Simulation summary

Crystal, Symmetry, expt., Method, Calculated band gap with SOC [eV]
WMn3Ni12, "P4/mmm, #123", -, DFT (r2SCAN), 0.00
In2Te3, P-3m1, In2Te3 (F-43m): band gap 1.0 eV (298 K), r²SCAN+rVV10, 0.00